Computed values

amorphous indium-gallium oxide (1:1 In:Ga), O atom (bonded to 2 In and 1 Ga; to 2 In and 2 Ga without the defect; 3.91 Å from the defect) at interstitial H (charge +1; as a hydroxyl; nearest metals In at 2.7 Å, In at 2.7 Å, Ga at 2.8 Å, In at 2.8 Å and In at 2.9 Å)
functional: r²SCAN
remark: not checked against measurements; a learned potential made the glass; includes a lasting rearrangement of the glass; without the cell's charged background, about 0.2 eV higher per unit of positive charge; with the core hole its sign may differ
initial-state O 1s core-level binding energy shift relative to the O average in the defect-free film: -0.04 eV
initial-state contribution to the O 1s binding energy shift, referenced to the same atom with no defect present: -0.08 eV

amorphous In-Ga-Zn-O (In:Ga:Zn = 2:1:1), O atom (bonded to 1 In, 1 Ga and 1 Zn; 2.65 Å from the defect) at an O vacancy holding two H (charge +2; as one H on metal and a hydroxyl; the missing O was bonded to 2 In and 2 Zn; nearest metals Zn at 1.9 Å, In at 2.2 Å, In at 2.2 Å, Zn at 2.6 Å and Zn at 3.5 Å)
functional: r²SCAN
remark: not checked against measurements; a learned potential made the glass; without the cell's charged background, about 0.2 eV higher per unit of positive charge; with the core hole its sign may differ
initial-state O 1s core-level binding energy shift relative to the O average in the defect-free film: -0.17 eV
initial-state contribution to the O 1s binding energy shift, referenced to the same atom with no defect present: 0.21 eV

InGaZnO4 in the amorphous state, O atom (neighbours Ga at 1.88 Å (which has 4 O), Zn at 1.94 Å (4 O), In at 2.09 Å (4 O), Zn at 2.44 Å (5 O); 3.27 Å from the defect) at interstitial H (charge -1; as H on metal; nearest metals In at 1.8 Å, In at 2.0 Å, Ga at 2.7 Å, Zn at 2.7 Å and Zn at 3.0 Å)
functional: r²SCAN
remark: not checked against measurements; a learned potential made the glass; usually not the lowest form at this charge; includes a lasting rearrangement of the glass; without the cell's charged background, about 0.2 eV higher per unit of positive charge; with the core hole its sign may differ
initial-state O 1s core-level binding energy shift relative to the O average in the defect-free film: 0.30 eV
initial-state contribution to the O 1s binding energy shift, referenced to the same atom with no defect present: 0.29 eV

amorphous In-Ga-Zn-O (In:Ga:Zn = 3:1:2), O atom (bonded to 1 In, 1 Ga and 1 Zn; 3.18 Å from the defect) at an O vacancy (charge 0; the missing O was bonded to 1 In, 1 Ga and 2 Zn; nearest metals Ga at 1.7 Å, Zn at 1.8 Å, Zn at 1.9 Å, In at 2.6 Å and Ga at 3.3 Å)
functional: r²SCAN
remark: not checked against measurements; a learned potential made the glass; with the core hole its sign may differ
initial-state O 1s core-level binding energy shift relative to the O average in the defect-free film: 0.03 eV
initial-state contribution to the O 1s binding energy shift, referenced to the same atom with no defect present: -0.12 eV

amorphous indium-gallium oxide (1:5 In:Ga), O atom (neighbours Ga at 1.82 Å (which has 4 O), Ga at 1.93 Å (6 O), Ga at 1.98 Å (4 O); 2.76 Å from the defect) at interstitial H (charge -1; as H on metal; nearest metals Ga at 1.7 Å, In at 2.0 Å, Ga at 3.1 Å, Ga at 3.2 Å and Ga at 3.2 Å)
functional: r²SCAN
remark: not checked against measurements; a learned potential made the glass; usually not the lowest form at this charge; includes a lasting rearrangement of the glass; without the cell's charged background, about 0.2 eV higher per unit of positive charge; with the core hole its sign may differ
initial-state O 1s core-level binding energy shift relative to the O average in the defect-free film: -0.76 eV
initial-state contribution to the O 1s binding energy shift, referenced to the same atom with no defect present: -0.45 eV

amorphous In-Ga-Zn-O (In:Ga:Zn = 5:1:3), O atom (bonded to 4 In; 3.89 Å from the defect) at an O vacancy holding two H (charge +2; as one H on metal and a hydroxyl; the missing O was bonded to 3 In and 1 Ga; nearest metals Ga at 1.8 Å, In at 2.3 Å, In at 2.3 Å, In at 2.3 Å and In at 3.5 Å)
functional: r²SCAN
remark: not checked against measurements; a learned potential made the glass; without the cell's charged background, about 0.2 eV higher per unit of positive charge; with the core hole its sign may differ
initial-state O 1s core-level binding energy shift relative to the O average in the defect-free film: 0.33 eV
initial-state contribution to the O 1s binding energy shift, referenced to the same atom with no defect present: 0.23 eV

amorphous gallium-zinc oxide (5:1 Ga:Zn), O atom (bonded to 2 Ga and 1 Zn; 3.22 Å from the defect) at interstitial H (charge -1; as a hydroxyl; nearest metals Ga at 2.3 Å, Ga at 2.4 Å, Ga at 2.4 Å, Ga at 2.9 Å and Ga at 3.0 Å)
functional: r²SCAN
remark: not checked against measurements; a learned potential made the glass; metals trap two of the electrons, and in HSE06 such forms are almost never as stable as charge +1; without the cell's charged background, about 0.2 eV higher per unit of positive charge; with the core hole its sign may differ
initial-state O 1s core-level binding energy shift relative to the O average in the defect-free film: -0.06 eV
initial-state contribution to the O 1s binding energy shift, referenced to the same atom with no defect present: 0.08 eV

amorphous In-Ga-Zn-O (In:Ga:Zn = 1:1:4), O atom (of a hydroxyl; neighbours Zn at 2.05 Å (which has 4 O), Zn at 2.05 Å (4 O), Zn at 2.15 Å (4 O); H at 0.987 Å; 0.99 Å from the defect) at interstitial H (charge +1; as a hydroxyl; nearest metals Zn at 2.5 Å, Zn at 2.5 Å, Zn at 2.6 Å, Zn at 2.7 Å and Ga at 3.2 Å)
functional: r²SCAN
remark: not checked against measurements; a learned potential made the glass; without the cell's charged background, about 0.2 eV higher per unit of positive charge; with the core hole its sign may differ
initial-state O 1s core-level binding energy shift relative to the O average in the defect-free film: 1.13 eV
initial-state contribution to the O 1s binding energy shift, referenced to the same atom with no defect present: 1.49 eV

Ga2O3 in the amorphous state, O atom (neighbours Ga at 1.84 Å (which has 5 O), Ga at 1.93 Å (6 O), Ga at 2.12 Å (5 O), Ga at 2.15 Å (5 O)), defect-free, quenched sample 1
functional: r²SCAN
remark: not checked against measurements; a learned potential made the glass
initial-state O 1s core-level binding energy shift relative to the O average in the defect-free film: -0.14 eV

amorphous In-Ga-Zn-O (In:Ga:Zn = 2:1:3), O atom (bonded to 1 In, 1 Ga and 2 Zn; to 2 In and 2 Zn without the defect; 2.94 Å from the defect) at interstitial H (charge +1; as a hydroxyl; nearest metals Zn at 2.3 Å, Zn at 2.3 Å, Zn at 2.7 Å, Zn at 2.7 Å and Ga at 2.8 Å)
functional: r²SCAN
remark: not checked against measurements; a learned potential made the glass; without the cell's charged background, about 0.2 eV higher per unit of positive charge; with the core hole its sign may differ
initial-state O 1s core-level binding energy shift relative to the O average in the defect-free film: -0.38 eV
initial-state contribution to the O 1s binding energy shift, referenced to the same atom with no defect present: 0.30 eV

amorphous In-Ga-Zn-O (In:Ga:Zn = 2:2:1), O atom (neighbours Zn at 1.86 Å (which has 4 O), Zn at 1.86 Å (5 O), In at 2.07 Å (6 O); 2.75 Å from the defect) at interstitial H (charge -1; as H on metal; nearest metals Zn at 1.6 Å, In at 1.9 Å, In at 3.0 Å, Zn at 3.3 Å and Zn at 3.3 Å)
functional: r²SCAN
remark: not checked against measurements; a learned potential made the glass; usually not the lowest form at this charge; includes a lasting rearrangement of the glass; without the cell's charged background, about 0.2 eV higher per unit of positive charge; with the core hole its sign may differ
initial-state O 1s core-level binding energy shift relative to the O average in the defect-free film: -0.92 eV
initial-state contribution to the O 1s binding energy shift, referenced to the same atom with no defect present: -0.74 eV

amorphous In-Ga oxide (In:Ga = 3:1), O atom (bonded to 2 In and 1 Ga; 3.54 Å from the defect) at an O vacancy (charge +2; the missing O was bonded to 3 In; nearest metals In at 2.3 Å, In at 2.5 Å, In at 2.6 Å, In at 2.6 Å and Ga at 3.5 Å)
functional: r²SCAN
remark: not checked against measurements; a learned potential made the glass; without the cell's charged background, about 0.2 eV higher per unit of positive charge; with the core hole its sign may differ
initial-state O 1s core-level binding energy shift relative to the O average in the defect-free film: 0.54 eV
initial-state contribution to the O 1s binding energy shift, referenced to the same atom with no defect present: 0.06 eV

amorphous In-Ga-Zn-O (In:Ga:Zn = 4:1:1), O atom (bonded to 2 In and 1 Ga; to 3 In and 1 Ga without the defect; 2.80 Å from the defect) at an O vacancy holding two H (charge 0; as two H on metals; the missing O was bonded to 2 In, 1 Ga and 1 Zn; nearest metals Ga at 2.0 Å, In at 2.4 Å, Zn at 2.4 Å, In at 2.5 Å and In at 3.2 Å)
functional: r²SCAN
remark: not checked against measurements; a learned potential made the glass; with the core hole its sign may differ
initial-state O 1s core-level binding energy shift relative to the O average in the defect-free film: -0.23 eV
initial-state contribution to the O 1s binding energy shift, referenced to the same atom with no defect present: -0.12 eV

amorphous In-Ga-Zn-O (In:Ga:Zn = 3:1:1), O atom (bonded to 1 In and 3 Zn; 3.60 Å from the defect) at an O vacancy holding one H (charge -1; as H on metal; the missing O was bonded to 2 In and 2 Zn; nearest metals Ga at 1.6 Å, In at 1.6 Å, Zn at 2.1 Å, Ga at 3.2 Å and Zn at 3.4 Å)
functional: r²SCAN
remark: not checked against measurements; a learned potential made the glass; it may ionize in a larger cell; metals trap two of the electrons, and in HSE06 such forms are almost never as stable as charge +1; without the cell's charged background, about 0.2 eV higher per unit of positive charge; with the core hole its sign may differ
initial-state O 1s core-level binding energy shift relative to the O average in the defect-free film: -0.09 eV
initial-state contribution to the O 1s binding energy shift, referenced to the same atom with no defect present: -0.10 eV

amorphous In2O3, O atom (bonded to 3 In; to 4 In without the defect; 1.74 Å from the defect) at interstitial H (charge -1; as a hydroxyl; nearest metals In at 2.6 Å, In at 2.7 Å, In at 2.8 Å, In at 2.8 Å and In at 3.1 Å)
functional: r²SCAN
remark: not checked against measurements; a learned potential made the glass; it may ionize in a larger cell; metals trap two of the electrons, and in HSE06 such forms are almost never as stable as charge +1; includes a lasting rearrangement of the glass; without the cell's charged background, about 0.2 eV higher per unit of positive charge; with the core hole its sign may differ
initial-state O 1s core-level binding energy shift relative to the O average in the defect-free film: 0.43 eV
initial-state contribution to the O 1s binding energy shift, referenced to the same atom with no defect present: -0.07 eV

amorphous In-Zn oxide (In:Zn = 2:1), O atom (bonded to 3 In and 1 Zn; 3.80 Å from the defect) at interstitial H (charge -1; as H on metal; nearest metals In at 1.8 Å, In at 2.1 Å, In at 2.7 Å, Zn at 3.1 Å and Zn at 3.4 Å)
functional: r²SCAN
remark: not checked against measurements; a learned potential made the glass; usually not the lowest form at this charge; without the cell's charged background, about 0.2 eV higher per unit of positive charge; with the core hole its sign may differ
initial-state O 1s core-level binding energy shift relative to the O average in the defect-free film: -0.07 eV
initial-state contribution to the O 1s binding energy shift, referenced to the same atom with no defect present: -0.07 eV

amorphous gallium-zinc oxide (1:5 Ga:Zn), O atom (bonded to 4 Zn; 2.74 Å from the defect) at interstitial H (charge +1; as a hydroxyl; nearest metals Zn at 2.4 Å, Zn at 2.4 Å, Zn at 2.6 Å, Zn at 2.8 Å and Zn at 2.8 Å)
functional: r²SCAN
remark: not checked against measurements; a learned potential made the glass; includes a lasting rearrangement of the glass; without the cell's charged background, about 0.2 eV higher per unit of positive charge; with the core hole its sign may differ
initial-state O 1s core-level binding energy shift relative to the O average in the defect-free film: 0.03 eV
initial-state contribution to the O 1s binding energy shift, referenced to the same atom with no defect present: -0.03 eV

amorphous In-Ga-Zn oxide (In:Ga:Zn = 1:2:1), O atom (bonded to 2 In and 1 Ga; 3.09 Å from the defect) at interstitial H (charge +1; as a hydroxyl; nearest metals Ga at 2.4 Å, In at 2.6 Å, In at 2.7 Å, In at 2.9 Å and In at 3.0 Å)
functional: r²SCAN
remark: not checked against measurements; a learned potential made the glass; without the cell's charged background, about 0.2 eV higher per unit of positive charge; with the core hole its sign may differ
initial-state O 1s core-level binding energy shift relative to the O average in the defect-free film: -0.30 eV
initial-state contribution to the O 1s binding energy shift, referenced to the same atom with no defect present: -0.01 eV

amorphous In-Ga-Zn-O (In:Ga:Zn = 1:3:2), O atom (bonded to 2 Ga and 2 Zn; 2.97 Å from the defect) at an O vacancy holding two H (charge 0; as two H on metals; the missing O was bonded to 1 In, 1 Ga and 2 Zn; nearest metals Zn at 1.7 Å, Ga at 1.9 Å, Zn at 2.3 Å, In at 2.4 Å and Zn at 3.5 Å)
functional: r²SCAN
remark: not checked against measurements; a learned potential made the glass; with the core hole its sign may differ
initial-state O 1s core-level binding energy shift relative to the O average in the defect-free film: 0.86 eV
initial-state contribution to the O 1s binding energy shift, referenced to the same atom with no defect present: -0.08 eV

amorphous indium-zinc oxide (1:2 In:Zn), O atom (of a hydroxyl; neighbours Zn at 2.04 Å (which has 4 O), In at 2.17 Å (6 O), In at 2.24 Å (5 O); H at 0.979 Å; 0.98 Å from the defect) at interstitial H (charge +1; as a hydroxyl; nearest metals Zn at 2.5 Å, In at 2.5 Å, In at 2.7 Å, In at 2.7 Å and In at 2.8 Å)
functional: r²SCAN
remark: not checked against measurements; a learned potential made the glass; without the cell's charged background, about 0.2 eV higher per unit of positive charge; with the core hole its sign may differ
initial-state O 1s core-level binding energy shift relative to the O average in the defect-free film: 0.94 eV
initial-state contribution to the O 1s binding energy shift, referenced to the same atom with no defect present: 1.34 eV

amorphous In-Ga-Zn-O (In:Ga:Zn = 1:4:1), O atom (bonded to 1 In and 2 Ga; 3.46 Å from the defect) at interstitial H (charge -1; as H on metal; nearest metals Zn at 1.6 Å, Ga at 1.8 Å, Ga at 2.7 Å, Ga at 3.4 Å and Ga at 3.4 Å)
functional: r²SCAN
remark: not checked against measurements; a learned potential made the glass; usually not the lowest form at this charge; without the cell's charged background, about 0.2 eV higher per unit of positive charge; with the core hole its sign may differ
initial-state O 1s core-level binding energy shift relative to the O average in the defect-free film: 0.12 eV
initial-state contribution to the O 1s binding energy shift, referenced to the same atom with no defect present: -0.13 eV

amorphous indium-zinc oxide (1:1 In:Zn), O atom (bonded to 3 In and 1 Zn; to 4 In without the defect; 3.74 Å from the defect) at interstitial H (charge -1; as a hydroxyl; nearest metals In at 2.6 Å, In at 2.7 Å, In at 2.7 Å, Zn at 2.9 Å and Zn at 3.1 Å)
functional: r²SCAN
remark: not checked against measurements; a learned potential made the glass; metals trap two of the electrons, and in HSE06 such forms are almost never as stable as charge +1; includes a lasting rearrangement of the glass; without the cell's charged background, about 0.2 eV higher per unit of positive charge; with the core hole its sign may differ
initial-state O 1s core-level binding energy shift relative to the O average in the defect-free film: -0.05 eV
initial-state contribution to the O 1s binding energy shift, referenced to the same atom with no defect present: 0.41 eV

amorphous indium-zinc oxide (1:5 In:Zn), O atom (bonded to 1 In and 3 Zn; 3.19 Å from the defect) at an O vacancy (charge +2; the missing O was bonded to 3 In; nearest metals In at 2.1 Å, In at 2.3 Å, In at 2.9 Å, Zn at 2.9 Å and Zn at 3.1 Å)
functional: r²SCAN
remark: not checked against measurements; a learned potential made the glass; includes a lasting rearrangement of the glass; without the cell's charged background, about 0.2 eV higher per unit of positive charge; with the core hole its sign may differ
initial-state O 1s core-level binding energy shift relative to the O average in the defect-free film: 0.15 eV
initial-state contribution to the O 1s binding energy shift, referenced to the same atom with no defect present: -0.05 eV